Compound & Symmetry & Method & Result \\
\hline
Zn8Cu2Ru & C2/m & DFT-r2SCAN & C11 181 GPa; C12 121 GPa; C13 70.7 GPa; C22 149 GPa; C23 119 GPa; C33 196 GPa \\
Ta3LaO9 & Pnma & DFT-r2SCAN & C11 346 GPa; C12 127 GPa; C13 151 GPa; C22 442 GPa; C23 37.7 GPa; C33 306 GPa \\
Cu2Ti3O8 & C2/m & DFT-r2SCAN & C44 71.7 GPa; C55 66.9 GPa; C66 47.8 GPa; C15 34.0 GPa; C25 9.5 GPa; C35 -12.0 GPa \\
WOI3 & P42/mnm & r2SCAN+U+rVV10 & C11 26.3 GPa; C12 9.6 GPa; C13 5.4 GPa; C33 280 GPa; C44 10.9 GPa; C66 10.6 GPa \\